CF2/a-SiO2 (2.1 OSiMe3 nm⁻², 2.1 OH nm⁻²), coverage 0.69 per nm², reacted: CHF2 (with H from the surface, on C) / rev-vdW-DF2//r2SCAN+rVV10 (remark: not checked against measurements; one small patch, and a learned potential made the glass; the surface is metastable, as it has a lower form; other products may be lower) / energy of reactive adsorption from the gas phase, negative for exothermic adsorption: -2.73 eV